Computed values

crystal; space group; functional; energy of formation [eV/atom]
strontium neptunium oxide SrNpO4; R-3m; DFT-PBE; -2.9